DFT results

Task: estimate the PBEsol on HSE06 geometries result for S on the O site in HZO (Pc) (polar orthorhombic phase, Hf and Zr in alternate (001) planes, charge -1, spin 1/2, on the O site with 1 Hf and 2 Zr at a mean 2.11 Å, about C1 symmetry, nucleus: Zr with 7 O at 2.09 to 2.22 Å, 3.19 Å from the atom with the most spin) (remark: hardly checked against measurements for such a metal; much of the isotropic part may be the PAW potential's error; the isotropic part is numerically unsure by about 3 MHz; the orbital term is left out, and may be large; the isotropic part lacks core polarization).
Answer: isotropic hyperfine parameter a for zirconium-91 26.2 MHz

Task: estimate the PBEsol on HSE06 geometries result for a vacancy–La defect pair (V_O–La_Zr) in monoclinic zirconia (charge 0, spin 1/2, on the O site with 3 Zr at a mean 2.09 Å, about C1 symmetry, nucleus: Zr with 6 O at 2.07 to 2.17 Å, 3.6 Å from the atom with the most spin) (remark: hardly checked against measurements for such a metal; much of the isotropic part may be the PAW potential's error; the isotropic part is numerically unsure by about 3 MHz; the orbital term is left out, and may be large; the isotropic part lacks core polarization).
Answer: isotropic hyperfine parameter a for zirconium-91 -84.8 MHz